DFT results

NaI(110)/B4C(010) heterointerface | r2SCAN+rVV10 with HSE06 band edges | valence-band edge of NaI above that of B4C: -0.630 eV | conduction-band edge of NaI above that of B4C: 0.0549 eV
Fm-3m CaO(100) on Pm-3m BaZrO3(100) | r2SCAN+rVV10 with HSE06 band edges | valence-band edge of CaO above that of BaZrO3: 0.391 eV | conduction-band edge of CaO above that of BaZrO3: 1.02 eV
P3121 AlPO4(10-10) on Cmc21 Zn2PN3(100) | r2SCAN+rVV10 with HSE06 band edges | valence-band edge of AlPO4 above that of Zn2PN3: -6.86 eV | conduction-band edge of AlPO4 above that of Zn2PN3: -3.23 eV
Nd2S3(100)/LaAsTe(001) heterointerface | r2SCAN+rVV10 with HSE06 band edges (remark: 4f levels left out) | valence-band edge of Nd2S3 above that of LaAsTe: -1.71 eV | conduction-band edge of Nd2S3 above that of LaAsTe: -0.738 eV
KCl(110)/K2Se(110) heterointerface | r2SCAN+rVV10 with HSE06 band edges | valence-band edge of KCl above that of K2Se: -2.51 eV | conduction-band edge of KCl above that of K2Se: 1.12 eV
rhombohedral LaAlO3(10-14)/Gd2O3(110) heterointerface | r2SCAN+rVV10 with HSE06 band edges (remark: 4f levels left out) | valence-band edge of LaAlO3 above that of Gd2O3: 0.161 eV | conduction-band edge of LaAlO3 above that of Gd2O3: 0.0130 eV
SnF4(001)/AlAs(110) heterointerface, lattice match 2 | r2SCAN+rVV10 with HSE06 band edges | valence-band edge of SnF4 above that of AlAs: -4.74 eV | conduction-band edge of SnF4 above that of AlAs: -1.18 eV
ZnO(11-20)/AgGaTe2(101) heterointerface | r2SCAN+rVV10 with HSE06 band edges | valence-band edge of ZnO above that of AgGaTe2: -2.23 eV | conduction-band edge of ZnO above that of AgGaTe2: -0.770 eV
KI(110)/KNdTe2(10-14) heterointerface | r2SCAN+rVV10 with HSE06 band edges (remark: 4f levels left out) | valence-band edge of KI above that of KNdTe2: -1.66 eV | conduction-band edge of KI above that of KNdTe2: 1.46 eV
BaBr2(001)/AcBr3(10-10) heterointerface | r2SCAN+rVV10 with HSE06 band edges | valence-band edge of BaBr2 above that of AcBr3: 0.593 eV | conduction-band edge of BaBr2 above that of AcBr3: 0.856 eV
GaAs(110)/Ge(110) heterointerface, lattice match 2 | r2SCAN+rVV10 with HSE06 band edges | valence-band edge of GaAs above that of Ge: -0.605 eV | conduction-band edge of GaAs above that of Ge: 0.0300 eV; vs expt.: the interface of GaAs with Ge: conduction band offset 0.15 eV (in size, 298 K, current-voltage); the interface of Ge with GaAs: valence band offset 0.49 eV (Ge's edge is the higher, average over several GaAs faces, amorphous and crystalline Ge, photoemission)
SrBi2Ta2O9(100)/perovskite CaSnO3(010) heterointerface | r2SCAN+rVV10 with HSE06 band edges | valence-band edge of SrBi2Ta2O9 above that of CaSnO3: 0.644 eV | conduction-band edge of SrBi2Ta2O9 above that of CaSnO3: 0.171 eV
RbCl(100)/RbLaSe2(10-14) heterointerface | r2SCAN+rVV10 with HSE06 band edges | valence-band edge of RbCl above that of RbLaSe2: -2.96 eV | conduction-band edge of RbCl above that of RbLaSe2: 0.465 eV
KBr(100)/Ca4As2O(001) heterointerface | r2SCAN+rVV10 with HSE06 band edges | valence-band edge of KBr above that of Ca4As2O: -3.22 eV | conduction-band edge of KBr above that of Ca4As2O: 0.433 eV
Li2Se(111)/Li2S(111) heterointerface | r2SCAN+rVV10 with HSE06 band edges | valence-band edge of Li2Se above that of Li2S: 0.757 eV | conduction-band edge of Li2Se above that of Li2S: 0.109 eV
GaSb(110)/RbH(100) heterointerface | r2SCAN+rVV10 with HSE06 band edges | valence-band edge of GaSb above that of RbH: 0.246 eV | conduction-band edge of GaSb above that of RbH: -3.04 eV